Simulation summary

When In7Br9 (space group #205) is calculated with r2SCAN+rVV10, the B0 is 18 GPa.